- In5Ga2As7 (No. 119), neutral missing As atom (VAs) (site 2 of 4), 28-atom cell: DFT (PBEsol) calculated gap between filled and empty levels 0.000 eV
- alpha-PbO2-type SnO2 (No. 60), Au atom occupying a Sn lattice site (AuSn), 1 in 8: WC calculated gap between filled and empty levels 0.000 eV
- Ga7As2Sb5 (No. 8): HSE06 hybrid DFT calculated gap between filled and empty levels 0.101 eV
- In2Ga2AsSb3 (Amm2), neutral As-on-Sb antisite (site 1 of 2), 32-atom cell: MS1 calculated gap between filled and empty levels 0.000 eV
- PtNi3O6 (No. 146), neutral missing Ni atom (VNi) (site 3 of 3), 40-atom cell: HLE16 (remark: doubtful) calculated gap between filled and empty levels 0.000 eV
- TaO2F (Imma), Hf substituting for Ta, 1 in 8: PBEsol0 calculated gap between filled and empty levels 0.000 eV, largest spin moment on one atom 0.202 μB
- Sr2GeO4 (No. 14), Fe atom occupying a Ge lattice site (FeGe), 1 in 4: HSE06 hybrid DFT calculated gap between filled and empty levels 2.116 eV, net spin moment of the cell 4 μB, largest spin moment on one atom 3.240 μB
- Sc6AlN7 (No. 139), C atom occupying a N lattice site (CN) (site 2 of 4), 14.3% C: r2SCAN meta-GGA calculated gap between filled and empty levels 0.000 eV
- GaAl3As2Sb2 (No. 160), neutral Sb antisite on the As site (SbAs) (next to 4 Al), 32-atom cell: DFT (PBEsol) calculated gap between filled and empty levels 0.000 eV
- ε-MoO3, P atom occupying a Mo lattice site (PMo), 25% P: HSE12 calculated gap between filled and empty levels 3.035 eV, net spin moment of the cell 1 μB, largest spin moment on one atom 0.640 μB
- wurtzite InSb (P63mc), Te substituting for In, 25% Te: r2SCAN meta-GGA calculated gap between filled and empty levels 0.000 eV
- Mg3HgS4 (No. 65), As atom occupying a S lattice site (AsS) (next to 2 Hg and 4 Mg), 1 in 16: DFT (PBEsol) calculated gap between filled and empty levels 0.000 eV
- hexagonal diamond Si (No. 194), Cd substitutional (CdSi), 1 in 48: DFT-LDA calculated gap between filled and empty levels 0.000 eV
- FrAsH (C2/m), neutral H vacancy, 36-atom cell: DFT (PBEsol) (remark: doubtful: the moment doesn't fit the electron count, so bands are partly filled on this k-mesh) calculated gap between filled and empty levels 0.000 eV
- VMoF6 (No. 148): DFT-LDA calculated gap between filled and empty levels 0.000 eV
- InGa5P3Sb3 (P1), neutral In-on-Sb antisite (site 3 of 3), 24-atom cell: DFT-LDA calculated gap between filled and empty levels 0.000 eV